DFT results

When a (001)-oriented polar orthorhombic Hf0.5Zr0.5O2 film (space group Pca2_1) between two short-circuited RuAl(110) electrodes (8 cation planes thick, ordered alloy, CsCl-type RuAl strained to fit the film, abrupt single-domain model, polarization counted from cubic fluorite, with 1/2 O added and 1/2 H added for each outermost cation at its top interface, polarized away from the top interface) is calculated with RPBE on r2SCAN+rVV10 geometries (remark: not checked against measurements), the E_⊥ in the film (normal to the film plane, negative if opposing P) is 0.6 MV/cm.

When an orthorhombic (Pca2_1) Hf0.5Zr0.5O2(001) ferroelectric capacitor with Ta-terminated TaN(111) electrodes at zero bias (8 cation planes thick, ordered alloy, rock-salt TaN strained to fit the film, abrupt single-domain model, polarization counted from cubic fluorite, with 1 O removed for each outermost cation at its top interface, polarized toward the top interface) is calculated with TASK on r2SCAN+rVV10 geometries (remark: not checked against measurements; an electrode reconstructed), the E_⊥ in the film (normal to the film plane, negative if opposing P) is -3.5 MV/cm.

We ran r2SCAN+rVV10 on a shorted capacitor of tetragonal (P4mm) PbZr0.5Ti0.5O3 (001) between Rh(001) electrodes (17 cation planes thick, ending in PbO, ordered alloy, fcc Rh strained to fit the film, single domain) (remark: not checked against measurements; the electrode is strained by up to 6.0%; an interface reacted) and found that its E_⊥ in the film (normal to the film plane, negative if opposing P) is 0.2 MV/cm.

When an orthorhombic (Pca2_1) Hf0.5Zr0.5O2(001) ferroelectric capacitor with O-terminated RuO2(100) electrodes at zero bias (8 cation planes thick, ordered alloy, rutile RuO2 strained to fit the film, abrupt single-domain model, polarization counted from cubic fluorite, with 1/2 O added for each outermost cation at its top interface, polarized toward the top interface) is calculated with r2SCAN+rVV10 (remark: not checked against measurements), the E_⊥ in the film (normal to the film plane, negative if opposing P) is 2.6 MV/cm.

When a shorted capacitor of polar (Pca21) ZrO2 (001) between Ti-ended TiN(111) electrodes (8 cation planes thick, rock-salt TiN strained to fit the film, abrupt single-domain model, polarization counted from cubic fluorite, with 1/2 O removed and 1/2 N added for each outermost cation at its top interface, polarized away from the top interface) is calculated with PBEsol on r2SCAN+rVV10 geometries (remark: not checked against measurements; a band edge is near the Fermi level in r2SCAN+rVV10, so carriers may spill into the film), the E_⊥ in the film (normal to the film plane, negative if opposing P) is -3.3 MV/cm.

We ran r2SCAN+rVV10 on a ferroelectric Pca2_1 ZrO2(001) film sandwiched between W(110) electrodes under short-circuit conditions (8 cation planes thick, bcc W strained to fit the film, abrupt single-domain model, polarization counted from cubic fluorite, with 1/2 F added for each outermost cation at its top interface, polarized away from the top interface) (remark: not checked against measurements) and found that its E_⊥ in the film (normal to the film plane, negative if opposing P) is 3.3 MV/cm.

When a shorted capacitor of tetragonal (P4mm) PbTiO3 (001) on SrO-ended SrRuO3(001) and under Ag(001) (17 cation planes thick, ending in TiO2, cubic perovskite SrRuO3 and fcc Ag strained to fit the film, abrupt single-domain model, polarized away from the top interface) is calculated with RPBE on r2SCAN+rVV10 geometries (remark: not checked against measurements; the top electrode is strained by up to 5.0%; sensitive to the k-mesh; carriers spilled into the film in r2SCAN+rVV10, so barriers and fields reflect a pinned band edge, not the interface), the E_⊥ in the film (normal to the film plane, negative if opposing P) is -3.5 MV/cm.

We ran r2SCAN+rVV10 on a Pca2_1 Hf0.5Zr0.5O2(001) ferroelectric capacitor with Mo(001) electrodes under short-circuit boundary conditions (8 cation planes thick, ordered alloy, bcc Mo strained to fit the film, abrupt single-domain model, polarization counted from cubic fluorite) (remark: not checked against measurements; the electrode is strained by up to 5.6%) and found that its E_⊥ in the film (normal to the film plane, negative if opposing P) is 2.4 MV/cm.